Calculated properties

Crystal; Symmetry; Case; Theory; Remark; Result
hexagonal WCoGe; P-62m; under biaxial strain of -3% in the (10-10) plane; PBEsol; doubtful; energy relative to the unstrained structure 25.08 meV/atom
rhombohedral InGa₂AlSb₄; R3m; under biaxial strain of +3% in the (0001) plane; PET-MAD-S 1.6 (machine-learned potential); -; "energy relative to the unstrained structure 17.23 meV/atom; ⟨σ∥⟩ (tension positive) 2.886 GPa"
tetragonal Al₃InN₄; I4/mmm; -1.2% uniaxial strain parallel to [001]; PBEsol; -; "energy relative to the unstrained structure 1.470 meV/atom; σ (uniaxial, tension positive) -4.096 GPa"
orthorhombic Ta₂O₅; Cmmm; under biaxial strain of -1.5% in the (010) plane; PET-MAD-S 1.6 (machine-learned potential); -; "energy relative to the unstrained structure 10.05 meV/atom; ⟨σ∥⟩ (tension positive) -7.985 GPa"
beta-Ta; P42/mnm; -1% uniaxial strain along [001]; SevenNet-l3i5 (machine-learned potential); -; "energy relative to the unstrained structure 0.670 meV/atom; σ (uniaxial, tension positive) -1.089 GPa"
V2N; I41/amd; +3.38% shear strain between [110] and [001]; MACE-MPA-0 (machine-learned potential); -; "energy relative to the unstrained structure 2.188 meV/atom; shear component of the stress tensor 1.937 GPa"
tetragonal AgCuAl₂; P4mm; +1.5% uniaxial strain parallel to [100]; EAM (force field); -; "energy relative to the unstrained structure 0.944 meV/atom; σ (uniaxial, tension positive) 1.242 GPa"
tetragonal TiRuIrAl; P4mm; +3% uniaxial strain parallel to [001]; PBE; doubtful; energy relative to the unstrained structure 12.73 meV/atom
Zn2AsI; R3m; +2% biaxial strain in the (0001) plane; WC; -; "energy relative to the unstrained structure 7.391 meV/atom; ⟨σ∥⟩ (tension positive) 2.135 GPa"
cubic TlO₄Cl; F-43m; under biaxial strain of -1.5% in the (001) plane; PBE; -; "energy relative to the unstrained structure 0.805 meV/atom; ⟨σ∥⟩ (tension positive) -0.309 GPa"
SnO; -; two-dimensional crystal, strained -1% along both in-plane axes; PET-OMAD-S (machine-learned potential); doubtful: it relaxed to a cell whose proportions differ from the given one's by over 8%; "energy relative to the unstrained structure 0.866 meV/atom; mean in-plane stress (σxx + σyy)/2 (negative in compression) -0.437 N/m"
Hg2AsF; P-6m2; +0.75% biaxial strain in the (0001) plane; PBE; doubtful; energy relative to the unstrained structure 0.773 meV/atom
pyrophanite (MnTiO₃); R-3; +2% uniaxial strain parallel to [0001]; MACE-MPA-0 (machine-learned potential); -; "energy relative to the unstrained structure 2.722 meV/atom; σ (uniaxial, tension positive) 3.836 GPa"
Zr3N; R-3c; -2.25% biaxial strain in the (0001) plane; LDA (VWN); doubtful: it includes the strain energy of another functional's geometry; energy relative to the unstrained structure 5.011 meV/atom
zinc-blende SiC; -; -2.4% uniaxial strain parallel to [001]; PET-OMat-S (machine-learned potential); -; "energy relative to the unstrained structure 5.971 meV/atom; σ (uniaxial, tension positive) -7.434 GPa"
MgO; -; under biaxial strain of +3% in the (111) plane; CHGNet 0.3.0 (machine-learned potential); -; "energy relative to the unstrained structure 14.61 meV/atom; ⟨σ∥⟩ (tension positive) 7.809 GPa"
SrCu2O2; I41/amd; +2% biaxial strain in the (110) plane, other dimensions held; PBE+D4; -; "energy relative to the unstrained structure 7.452 meV/atom; ⟨σ∥⟩ (tension positive) 3.785 GPa"
ZrSnGeSi3N8; R3m; +2.4% uniaxial strain along [0001], other dimensions held; PET-OMAD-S (machine-learned potential); -; "energy relative to the unstrained structure 7.223 meV/atom; σ (uniaxial, tension positive) 8.653 GPa"
rhombohedral CoNi₄Si₁₀; R-3m; -1% uniaxial strain parallel to [0001]; GFN1-xTB (tight binding); -; "energy relative to the unstrained structure 0.329 meV/atom; σ (uniaxial, tension positive) -0.742 GPa"
monoclinic Mn₅Fe₅B₄Si₂; Cm; (001) in-plane biaxial strain of -3%, no out-of-plane cell relaxation; PBEsol; doubtful; energy relative to the unstrained structure 26.68 meV/atom
Na2SrSnO4; P-6m2; +0.8% uniaxial strain along [0001]; PET-MAD-S 1.6+D3(BJ) (machine-learned potential); -; "energy relative to the unstrained structure 0.508 meV/atom; σ (uniaxial, tension positive) 1.238 GPa"
trigonal MgCd; P3m1; under biaxial strain of +1.5% in the (0001) plane; CHGNet 0.3.0 (machine-learned potential); -; "energy relative to the unstrained structure 1.227 meV/atom; ⟨σ∥⟩ (tension positive) 0.571 GPa"
orthorhombic FeCoPdAu; Pmmm; shear strain of +1.5% between the [001] and [100] directions; SevenNet-l3i5 (machine-learned potential); -; "energy relative to the unstrained structure 0.870 meV/atom; shear component of the stress tensor 1.309 GPa"
orthorhombic SiO₂; C222₁; under biaxial strain of -2% in the (001) plane; CHGNet 0.3.0 (machine-learned potential); -; "energy relative to the unstrained structure 2.263 meV/atom; ⟨σ∥⟩ (tension positive) -1.177 GPa"
tetragonal Y₂Sc₅GaN₈; P4/mmm; under biaxial strain of +2% in the (001) plane; r2SCAN; -; "energy relative to the unstrained structure 10.61 meV/atom; ⟨σ∥⟩ (tension positive) 6.713 GPa"
monoclinic SnGeSi₂O₈; C2; under biaxial strain of +2% in the (010) plane; PBE; -; "energy relative to the unstrained structure 0.985 meV/atom; ⟨σ∥⟩ (tension positive) 0.760 GPa"
In6P4SbAs; C2; +3.6% shear strain between [100] and [010]; PET-MAD-S 1.6+D3(BJ) (machine-learned potential); -; "energy relative to the unstrained structure 3.806 meV/atom; shear component of the stress tensor 1.306 GPa"
MoWS2Se2; P-6m2; +1.5% biaxial strain in the (0001) plane; PET-MAD-S 1.6+D3(BJ) (machine-learned potential); -; "energy relative to the unstrained structure 7.392 meV/atom; ⟨σ∥⟩ (tension positive) 3.900 GPa"
Zr4SSe6Te; P3m1; -1% biaxial strain in the (0001) plane; GFN1-xTB (tight binding); doubtful: it relaxed to a cell whose proportions differ from the given one's by over 8%; "energy relative to the unstrained structure 1.279 meV/atom; ⟨σ∥⟩ (tension positive) -0.900 GPa"
Cu12As4S13; I-43m; +2% biaxial strain in the (001) plane; PET-OMAD-S (machine-learned potential); -; "energy relative to the unstrained structure 3.748 meV/atom; ⟨σ∥⟩ (tension positive) 1.653 GPa"
rhombohedral InVC₂; R3m; (11-20) in-plane biaxial strain of +4.5%, no out-of-plane cell relaxation; PBE; -; "energy relative to the unstrained structure 49.76 meV/atom; ⟨σ∥⟩ (tension positive) 11.24 GPa"
W₂MoS₅Se; -; two-dimensional crystal, uniaxial strain of -1% parallel to the shortest primitive vector; Stillinger-Weber (force field); -; "energy relative to the unstrained structure 1.024 meV/atom; 2D uniaxial stress σ (positive in tension) -1.148 N/m"